First-principles data

* TiAuGa in F-43m, on the lattice of HfAuGa: hybrid DFT (HSE06) calculated direct gap Eg,dir 1.241 eV
* Ag₂SnTe₄Zn in I-4, #82, (001) biaxial strain, ε = +1.5%: hybrid DFT (HSE06) calculated direct gap Eg,dir 0.863 eV, strain energy 1.383 meV per atom, mean in-plane stress σ∥ (positive = tensile) 0.640 GPa
* ordered Mg₀.₄Cd₀.₆S in I-4m2, #119, in the Mg₂Cd₃Se₅ lattice: hybrid DFT (HSE06) calculated direct gap Eg,dir 2.461 eV
* ordered Mg₀.₅Cd₀.₂₅Zn₀.₂₅O in R3m, #160: DFT (PBEsol) calculated direct gap Eg,dir 1.482 eV
* HInSnSr in P3m1, #156: B3PW91 calculated direct gap Eg,dir 1.483 eV
* HSY in P-6m2, #187, (11-20) biaxial strain, ε = +1.6%: mBJ calculated direct gap Eg,dir 2.901 eV
* CaO₆SZn₂ in R-3, #148: GAM calculated direct gap Eg,dir 3.061 eV
* C₄HfSi₃ in P-4m2, #115: M08-SO calculated direct gap Eg,dir 4.235 eV
* As₂Cd₃O₈ in P-1, #2: hybrid DFT (HSE06) calculated direct gap Eg,dir 3.633 eV
* SnTe₂Zn in P3m1, #156: hybrid DFT (HSE06) calculated direct gap Eg,dir 0.744 eV
* ordered In₀.₂₅Ga₀.₂₅Al₀.₅Sb in P-42m, #111: DFT (r2SCAN) calculated direct gap Eg,dir 0.795 eV
* ordered Mg₀.₂₅Cd₀.₂₅Zn₀.₅Te in Amm2, #38: DFT-LDA calculated direct gap Eg,dir 1.230 eV
* PS₃Sn in R-3, #148, -1% [11-20] uniaxial strain: GW (G₀W₀@PBE) calculated direct gap Eg,dir 2.516 eV
* O₃RaTi in Pm-3m, #221: DD-r2SCANH calculated direct gap Eg,dir 3.280 eV
* Tl3VSe4 in I-43m, +3% biaxial strain in the (111) plane: DFT (r2SCAN) calculated direct gap Eg,dir 1.708 eV
* Sc4La3BiO12 in P1, +2% biaxial strain in the (001) plane: hybrid DFT (HSE06) calculated direct gap Eg,dir 4.739 eV